| formula | symmetry | case | functional | remark | result | lab value |
|---|---|---|---|---|---|---|
| MoS<sub>2</sub>Se<sub>6</sub>W<sub>3</sub> | P3m1, trigonal | +2.4% uniaxial strain along [11-20] | PBE+D3(BJ) | doubtful | m<sub>e</sub>* 0.57 mₑ | - |
| indium gallium aluminum nitride In<sub>2</sub>GaAlN<sub>4</sub> | Cm, monoclinic | -1% biaxial strain in the (001) plane | SevenNet-l3i5 (machine-learned potential) | - | energy relative to the unstrained structure 2.128 meV atom⁻¹; half-trace of the in-plane stress tensor (compression negative) -2.548 GPa | - |
| CHf<sub>3</sub>O<sub>8</sub> | R3m, rhombohedral | - | DFT (PBEsol) | - | cell volume per atom 23 Å³ per atom | - |
| Co4GeSi3 | P21 | at 10 GPa | DFT (LDA) | - | density of states within about 0.4 eV of the Fermi energy 0.361 states/eV per atom | - |
| MnZn | Pm-3m | - | rSCAN | - | density of states within about 0.2 eV of the Fermi energy 0.502 states/eV per atom; average electron speed at the Fermi level 6.197 10⁵ m/s; spin polarization ratio near the Fermi energy -41.96 %; largest single-site spin moment (m<sub>max</sub>) 3.805 Bohr magnetons | Mn0.50Zn0.50 (alloy, β1, CsCl type, Pm-3m): ordered moment 3.4 μB (for Mn, canted, total Mn moment, neutron diffraction) |
| tin silicide SnSi<sub>3</sub> | P3m1, trigonal | - | PET-MAD-S 1.6 (machine-learned potential) | without LO-TO splitting | top zone-centre optical mode 468 cm^-1 | - |
| GeSe | - | 2D sheet, +1% biaxial strain in its plane | DFT (PBEsol) | - | lowest optical phonon frequency at Γ (imaginary shown as negative) 70.98 cm^-1 | - |
| antiperovskite AlNSc<sub>3</sub> | - | on the lattice of Sc3InN | MACE-MPA-0 (machine-learned potential) | - | bulk elastic modulus 87 GPa | - |
| SSeZn<sub>2</sub> | P3m1, trigonal | - | DFT (PBEsol) | - | enthalpy of formation -0.7 eV atom⁻¹ | - |
| μ-Fe<sub>6</sub>Ta<sub>7</sub> | - | spins alternating (0001) planes | DFT (PBE) | - | calculated bandgap energy 0.0 eV | - |
| strontium niobium titanium oxide Sr<sub>2</sub>NbTiO<sub>6</sub> | P4/mmm, tetragonal | +0.8% uniaxial strain along [001] | DFT (PBE) | - | cell volume per atom 13 Å³ per atom | - |
| GeNi<sub>2</sub>Si | P2<sub>1</sub>/m, monoclinic | -1.2% biaxial strain in the (001) plane | DFT (PBEsol) | - | cell volume per atom 12 Å³ per atom | - |
| hafnium titanium oxide HfTiO<sub>4</sub> | P-4m2, tetragonal | - | GW (G0W0 from PBE) | - | calculated bandgap energy 4.0 eV | HfTiO4 (orthorhombic, Pbcn): optical gap 3.42 eV (nanostructure, nanocrystalline sputtered film, allowed indirect transition, optical transmission) |
| barium zirconium titanium oxide Ba<sub>2</sub>ZrTiO<sub>6</sub> | P4mm, tetragonal | -2.4% biaxial strain in the (001) plane | DFT (PBE) | - | unit-cell parameter a 4.052 Å; cell length c 8.581 Å; theoretical density 6.008 g cm⁻³; mean distance to the closest neighbouring atom 2.152 Å; min. Zr–1NN distance 2.028 Å; d<sub>max</sub> from Zr to its first coordination shell 2.471 Å | - |
| CuAlCl4 | P-42c | - | PET-OMat-S (machine-learned potential) | - | lowest optical phonon frequency at Γ (imaginary shown as negative) 50.82 cm^-1 | - |
| intermetallic MnCoNi<sub>6</sub> | R-3m, rhombohedral | at 4 GPa | PET-OMat-S (machine-learned potential) | - | cell volume per atom 11 Å³ per atom | - |